DFT results

formula  space group  method  K0 [GPa]
CsRbCd8P4Bi2  C2/m  PET-OMAD-S (machine-learned potential)  37
ScRh2Pt  P4/mmm, no. 123  SevenNet-0 (machine-learned potential)  167